| Formula | Symmetry | System | Method | Remark | Result |
|---|---|---|---|---|---|
| PdNi2Al | P4/mmm | - | AM05 | - | theoretical band gap 0.00 eV |
| Ga₂Al₄FeSc₂ | I4/mmm, #139 | using the Sc₂FeAl₄Si₂ cell parameters | HSEsol | - | theoretical band gap 0.00 eV |
| CoMn₂Ge | P4/mmm, #123 | - | HSE03 | doubtful: it relaxed to a cell whose proportions differ from the given one's by over 8% | theoretical band gap 0.00 eV |
| BiSnHg | I4mm, #107 | - | DFT-HSE06 | doubtful: it includes the strain energy of another functional's geometry | energy of formation 0.15 eV/atom |